When the initial uptake of SiH3Cl with no inhibitor on bare Si0.5Ge0.5(100), with buckled dimers (p(2×2)) versus amorphous SiO2 with 4.1 OH per nm² (partial pressure of the precursor: 10 Pa) is calculated with transition-state theory on r2SCAN+rVV10 (no better than guessing on published processes) (remark: this method missed its lab check on sticking probabilities; first steps on ideal surfaces, not a film's selectivity; one patch of a glass that a learned potential made; the limits are for a further step that takes 1 s or no time; the slab has a lower form; this approach missed its lab check on selectivity; uptake on bare SiGe may be too low), the lower bound on log10 of the ratio of the uptake rate on bare SiGe to that on SiO2 at 400 °C is 5.0, the lower bound on log10 of the ratio of the uptake rate on bare SiGe to that on SiO2 at 500 °C is 3.1, the lower bound on log10 of the ratio of the uptake rate on bare SiGe to that on SiO2 at 600 °C is 1.4, the upper bound on the base-10 logarithm of the ratio of the uptake rate on adsorbate-free SiGe to that on SiO2 at 400 °C is 7.8, the upper bound on the base-10 logarithm of the ratio of the uptake rate on adsorbate-free SiGe to that on SiO2 at 500 °C is 7.2 and the upper bound on the base-10 logarithm of the ratio of the uptake rate on adsorbate-free SiGe to that on SiO2 at 600 °C is 6.8.